Simulation summary

Task: estimate the DFT-r2SCAN result for cubic Pt$_{6}$Rh$_{2}$B in Fm-3m.
Answer: largest atomic moment 0.72 μB, magnetisation 0.23 T, size of the spin polarisation at Fermi level 36 % and lead of parallel spins over the best other order 5 meV per magnetic atom

Task: estimate the DFT-r2SCAN result for trigonal MnK$_{2}$BH$_{6}$ in P-3m1.
Answer: volume 10.8 Å³/atom